Calculated properties

CoGdGe3 in I4mm
functional: SevenNet-l3i5 (machine-learned potential)
min. optical phonon freq. at Γ (imag. as negative): 73.47 cm^-1

Fe3La2Sb4Zn in P-4m2
functional: MACE-MPA-0 (machine-learned potential)
min. optical phonon freq. at Γ (imag. as negative): -36.69 cm^-1

Si in C2/m, (010) biaxial strain, ε = +1.2%
functional: PET-MAD-S 1.6 (machine-learned potential)
min. optical phonon freq. at Γ (imag. as negative): 124.9 cm^-1

Cu5Pt in P2/m
functional: PBEsol
min. optical phonon freq. at Γ (imag. as negative): 76.84 cm^-1